First-principles data

[GAM] post-perovskite calcium iridate, (110) face, 9.0 Å thick: spin polarisation near the Fermi level = 0.23 %
[PBEsol] Co2 In3 (P-3m1) (remark: doubtful: two programs disagree under PBEsol): spin polarisation near the Fermi level = -24.90 %
[optB88-vdW] PtNi2 (Cmcm), (010) surface, 11.0 Å film (remark: doubtful): spin polarisation near the Fermi level = -63.97 %
[r²SCAN+rVV10] Mg15Co (P-6m2), Zn substituting for Mg (site 5 of 5), 1 in 45: spin polarisation near the Fermi level = -9.22 %, largest spin moment on one atom = 1.956 μB